Computed values

monoclinic strontium chromate by r²SCAN -> absolute value of eQV_zz/h at the chromium nucleus 5.68 MHz, maximum chromium nuclear quadrupole resonance (NQR) frequency 3.23 MHz
Ni8Pd2Cu in P-1 by r²SCAN -> absolute value of eQV_zz/h at the copper nucleus 5.79 MHz, maximum copper nuclear quadrupole resonance (NQR) frequency 2.92 MHz
C6H12BNO6 in C2221 by r²SCAN+rVV10 -> absolute value of eQV_zz/h at the nitrogen nucleus 0.079 MHz, maximum nitrogen nuclear quadrupole resonance (NQR) frequency 0.079 MHz
Sr4LaFe4CrO15 in Cm by r²SCAN+U -> absolute value of eQV_zz/h at the chromium nucleus 52.8 MHz, maximum chromium nuclear quadrupole resonance (NQR) frequency 26.4 MHz